1. gas-phase dissociation ScCl2(OtBu)⁻ → ScCl(OtBu)⁻ + Cl: ωB97M-V//ωB97X-D3(BJ) (remark: not checked against measurements) reaction energy for dissociation at 0 K 5.47 eV
2. amorphous gallium zinc oxide with an atomic Ga:Zn ratio of 1:1, Ga atom (bonded to 4 O; 3.88 Å from the defect) at an O vacancy (charge 0; the missing O was bonded to 3 Ga; nearest metals Ga at 1.6 Å, Ga at 1.7 Å, Ga at 2.4 Å, Zn at 3.0 Å and Zn at 3.4 Å): DFT-r2SCAN (remark: such values missed their lab check; a learned potential made the glass) ⁷¹Ga quadrupole coupling constant (C_Q) 22.4 MHz, EFG asymmetry parameter η 0.58
3. gaseous PtOF2, name: difluorooxoplatinum: G0W0@ωB97X-D3(BJ)//ωB97X-D3(BJ) (remark: not checked against measurements) ionisation energy of occupied level 19, counted from the highest, degenerate levels grouped 32.7 eV, ionisation energy of occupied level 20, counted from the highest, degenerate levels grouped 35.8 eV
4. O_i defect in amorphous Ga-Zn oxide, cation ratio Ga:Zn = 2:1, at a site where it rests at charge 0 as a peroxide ion, with O bonded to Ga at 1.95 Å, Zn at 2.03 Å, Ga at 2.03 Å, and O bonded to Ga at 1.99 Å, Zn at 2.22 Å: DFT-r2SCAN (remark: a learned potential made the glass; not checked against measurements, and a related check on crystals missed; a single hole may be bound too weakly; one site in one model; a lower form of another sort isn't counted) transition level ε(0/-) measured down from the CBM 1.03 eV, transition level ε(0/-) measured from the VBM 0.90 eV
5. amorphous gallium zinc oxide with an atomic Ga:Zn ratio of 5:1, Ga atom (bonded to 5 O; 3.78 Å from the defect) at an O vacancy with one H 2.2 Å away (charge -1; as H on metal; the missing O was bonded to 2 Ga and 1 Zn; the metals nearest to the vacant site are Ga at 1.6 Å, Ga at 1.7 Å, Zn at 2.4 Å, Ga at 3.0 Å and Ga at 3.1 Å): DFT-r2SCAN (remark: not checked against measurements; a learned potential made the glass; metals trap two of the electrons; without the cell's charged background, about 0.2 eV higher per unit of positive charge; with the core hole its sign may differ) initial-state gallium 1s core-electron binding energy minus its mean value in the film without defects 0.15 eV, initial-state Ga 1s core-level shift (CLS) from the same atom's binding energy in the pristine structure -0.02 eV
6. grain boundary diffusion of Ta along the Σ5 (210)[001] symmetric tilt grain boundary in fcc Cu: DFT-r2SCAN (remark: this method missed its lab check; may depend on the cell's width) Arrhenius activation energy for diffusion along [001], including any point-defect formation term 1.19 eV, activation energy difference relative to bulk diffusion, along the easiest direction -0.70 eV, segregation-corrected activation energy difference, Q_gb + E_seg − Q_bulk (easiest direction) -1.25 eV
7. hafnium zirconate (HfZrO4) in Pc, monoclinic, pair made of Hf-site Sc and Zr-site La, polar orthorhombic phase, Hf and Zr in alternate (001) planes, charge 0, atom: Zr with 8 O at 2.00 to 2.47 Å, 3.7 Å from the defect: DFT-r2SCAN QTAIM atomic charge of Zr in the ground state 2.65 e, Zr Bader charge variation ΔQ with respect to the perfect lattice -0.02 e
8. interstitial O near the interface of amorphous ZrO2 on amorphous Al2O3, 0.2 Å into the amorphous Al2O3 from interface 2, bonded to 1 Al + 1 O + 2 Zr at charge 0, bonded to 2 Al + 1 Zr at charge -2: DFT-HSE06 (remark: one site in one model; the defect moves or rebonds away from this site; not converged with the cell's size; its depth differs with its charge; this method missed its lab check) effective correlation energy U_eff at charge state -1 -0.82 eV
9. sinoite (disilicon dinitride oxide), pair made of an O antisite on the N site and a N antisite on the O site, charge -1, spin 1/2, about C1 symmetry, nucleus: N with 3 Si at 1.72 to 1.75 Å, 1.75 Å from the atom with the most spin, the lower in isotropic coupling's size of 2 such: DFT-HSE06 (remark: this charge is never the stable one) N_p↑ − N_p↓ in the atom's PAW sphere 0.033 electrons
10. (111)-oriented germanium in which every top surface atom carries one H atom, etch step (*Ge)GeHF2 + HF(g) + H2O(g) → *GeH + GeHF3(g) + H2O(g) (HF breaking the last Ge-Ge back bond, with H2O as the proton's relay), A_cell = 1.25 nm²: transition-state theory on HSE06-D3(BJ)//r²SCAN+rVV10 with a ωB97M-V cluster correction (remark: r2SCAN+rVV10 missed its lab check on barriers; a lower path may exist) log10 of the rate constant in s⁻¹ for reaction from the adsorbed state at 25 °C -19.6, log10 of the rate constant in s⁻¹ for reaction from the adsorbed state at 250 °C -6.1, log10 of the rate constant in s⁻¹ for reaction from the adsorbed state at 600 °C 1.1
11. hydroxylated α-cristobalite SiO2(101) (single silanols, 4.9 OH/nm²), Co atom (in CoHO2; bonded to O, and to 2 O of the surface) of the adsorbed product of the step O-Co(C5H5)* + H2O2 → O-Co(OOH)* + CpH (earlier: CoCp2 binds at O-H and loses Cp as CpH), θ = 0.61 nm⁻²: HSE06 ΔSCF on r²SCAN+rVV10 geometries (remark: its lab check passed, but had no case like this; its calibration, in a metal, may not carry over; the product may have lower forms; less sure, as electrons probably drifted into a level that the hole pulls down; about the mean of a spin-split line; functionals disagree widely; less sure for a transition metal in a compound) Co 2p3/2 core-level binding energy (CLBE, from the surface's pre-adsorption vacuum level, aligned to one measured peak) 788.02 eV
12. MoO2Br adsorbate on a Mo/Si-terminated (110) slab of tetragonal MoSi2: detailed balance with unit sticking on r²SCAN+rVV10//rev-vdW-DF2 (remark: the same calculation in rev-vdW-DF2 missed its lab check on binding energies) log10 k_des (s⁻¹) at 200 °C -30.9, log10 k_des (s⁻¹) at 300 °C -22.3, log10 k_des (s⁻¹) at 400 °C -16.3
13. amorphous In-Zn oxide (In:Zn = 2:1), O atom (bonded to 2 In and 1 Zn at 1.93 to 2.23 Å), defect-free, quenched sample 5: r²SCAN with semicore states (remark: such values missed their lab check; a learned potential made the glass) ¹⁷O quadrupole coupling constant (C_Q) 5.05 MHz
14. scission of surface-bound Rh(CH2CHCH2)(CO) into surface-bound Rh(CH2CHCH2) and CO on Rh(100): r²SCAN+rVV10//rev-vdW-DF2 (remark: the same calculation in rev-vdW-DF2 missed its lab check) E_TS − E_IS, with the adsorbed reactant as initial state 0.17 eV
15. AlN(10-10), with one OH on each top Al and one H on each top N, band of the symmetric C-H stretch of CH3 bonded to Si (3 modes per cell) at the reacting site after the step O-H* + SiMe3(NMe2) → O-SiMe3* + HNMe2, 0.9 nm² cell: r²SCAN+rVV10 (remark: the product may have lower forms) intensity-weighted mean harmonic frequency 3002 cm^-1, anharmonic wavenumber estimated from a Morse potential 2874 cm^-1, ω_harm (D in place of H) 2157 cm^-1
16. Ti5Si3(0001), Si/Ti-terminated: CH* → C* + H*: harmonic transition-state theory on rev-vdW-DF2 (remark: this method missed its lab check on barriers; the program warned about an electronic state) base-10 logarithm of the forward reaction rate constant in s⁻¹ at 200 °C 4.7, base-10 logarithm of the forward reaction rate constant in s⁻¹ at 300 °C 6.1, base-10 logarithm of the forward reaction rate constant in s⁻¹ at 400 °C 7.1
17. gaseous VCl3(OSiMe3), name: trichloro(trimethylsiloxo)vanadium: r²SCAN-D4//ωB97X-D3(BJ) (remark: not checked against measurements) vertical ionization energy 8.07 eV, adiabatic ionization energy (AIE) 7.75 eV, vertical electron affinity 2.25 eV, adiabatic electron affinity (AEA) 2.96 eV, vertical detachment energy of the anion 3.42 eV
18. 4-layer GaS stack with AbbA BaaB AccA CaaC stacking, atomic planes listed from the bottom, A/B/C for anions and a/b/c for cations: HSE06 on r²SCAN+rVV10 geometries (remark: not checked against measurements) wavefunction weight on layer 1 from the bottom at the conduction band edge E_c 14 %, wavefunction weight on layer 2 from the bottom at the conduction band edge E_c 35 %, wavefunction weight on layer 3 from the bottom at the conduction band edge E_c 35 %, wavefunction weight on layer 4 from the bottom at the conduction band edge E_c 16 %
19. SiH3CH3/CO-covered δ-Ni2Si(100) (b < a < c, Ni-terminated, 5.7 CO/nm²), slab cell with a surface area of 1.05 nm²: rev-vdW-DF2 (remark: the layer rearranges into a higher form than its reference, and a lower one may exist) total net Bader charge summed over the adsorbate atoms 0.09 e, change in work function due to adsorption -0.36 eV, highest-frequency harmonic mode of the adsorbate 3068 cm^-1
20. gaseous HfHCl3, name: trichlorohydridohafnium: G0W0@ωB97X-D3(BJ)//ωB97X-D3(BJ) (remark: not checked against measurements) ionisation energy of occupied level 7, counted from the highest, degenerate levels grouped 25.1 eV
21. SiO2 on Si(111), O atom (bonded to 2 Si at 1.59 to 1.68 Å with an angle of 148°; 1.6 Å from the defect's centre; 2.0 Å into the amorphous SiO2 from the interface) at a Si dangling bond (backed by two O and one Si) (charge +1; 1.2 Å into the amorphous SiO2 from the interface) in a stack: DFT-HSE06 (remark: one small model of the interface) O IAO charge (ground state) -0.87 e
22. rock-salt magnesium monoxide, Mg-site Au, M_tot = 2 μ_B at q = +1, M_tot = 1 μ_B at q = 0: DFT-r2SCAN (remark: the spin is unsure; such energies were too low in their lab check) vertical PL energy, conduction band electron captured by the defect at q = +1 2.61 eV, vertical optical ionization energy, electron to the conduction band, initial charge state 0 5.04 eV, vertical photoluminescence energy for hole capture at charge 0 0.65 eV, vertical photoionization energy for hole emission from charge state +1 3.08 eV
23. hydroxylated α-Al2O3(0001) with 15.3 bridging OH per nm², reaction OH* + H2O2 → OOH* + H2O (surface group's replacement), A_cell = 1.37 nm²: r²SCAN+rVV10 TS bond length of the new H-O bond 1.05 Å, TS bond length of the new Al-O bond 2.08 Å, TS bond length of the scissile O-H bond 1.51 Å, interatomic Al-O distance at the TS for the shorter of two bonds that break 1.95 Å, interatomic Al-O distance at the TS for the longer of two bonds that break 2.94 Å
24. HfF4(-111), reaction Hf(OCH3)2* + F* + CH3OH(g) → Hf(OCH3)3* + HF(g) at a top Hf atom (originally bonded to 6 F), 1.78 nm² slab cell: rev-vdW-DF2//r²SCAN+rVV10 (remark: not checked against measurements; a state may be metastable) reaction energy of the ligand's uptake 0.26 eV